DFT results

[LDA] Sn2H2Cl4 in P21/c, at 1.5 GPa (remark: doubtful): electron effective mass = 1.25 m₀
[r²SCAN] CoLa₅Sn in P4/mmm: mean atomic volume = 29.5 Å3/atom
[HSE06] HfTiMo2O10 in P-1, on the lattice of HfZrMo2O10: calculated minimum direct band gap = 3.703 eV
[B1WC] Hg₃Mg₂S₆Zn in P3m1, on the lattice of Cd2Hg3ZnS6: calculated band gap Eg = 1.41 eV
[PBEsol] Al₄As₃Ga₄P₅ in Pmm2: mean atomic volume = 21.2 Å3/atom
[BEEF-vdW] AlBiCl₆ in R3̄: heat of formation = -1.31 eV atom⁻¹
[PET-MAD-S 1.6 (machine-learned potential)] Nb₃Ta₄W in P4/mmm: lowest q = 0 optical phonon frequency ν_opt (minus sign if imaginary) = 42.92 cm^-1
[PET-OMat-S (machine-learned potential)] Cs2Mg2Zn6As3P3 in Fmm2, Fmm2 order with 57% unlike pairs: heat of formation = -0.42 eV atom⁻¹
[HISS] Ni2In-type MnNiSi, at 6 GPa: magnetization M = 1.34 μ_B/atom; vs experiment: MnNiSi (phase not stated) at ambient pressure: saturation moment per atom 0.837 μB (4.2 K, at 21.6 kOe)
[HSE06] Se₄Te₂V₂Zr in P3m1, spins alternating (10-10) planes: calculated band gap Eg = 0.00 eV
[r²SCAN] FeMgPd₆ in Fmm2: density of electronic states g(E) within roughly 0.4 eV on either side of the Fermi level = 0.733 states/eV per atom, electron spin polarization in an energy window around EF = -33.55 %, max. atomic spin moment ms = 3.531 μ_B
[PBEsol] AuIn₃Zr₂ in R3̄m (remark: doubtful): optical constant n at 589 nm = 3.485
[PBEsol] CoNbPtRu in Pmmm, +1.5% biaxial strain in the (001) plane: calculated band gap Eg = 0.00 eV
[WC] Br₆CaIn in Fm3̄m: density of electronic states g(E) within roughly 0.2 eV on either side of the Fermi level = 1.067 states/eV per atom
[PBEsol] Be₄Hg₂SeTe₅ in P3m1: heat of formation = -0.23 eV atom⁻¹
[N12] Rb2Ge3Te5 in C2/m (remark: doubtful: it includes the strain energy of another functional's geometry): heat of formation = -0.36 eV atom⁻¹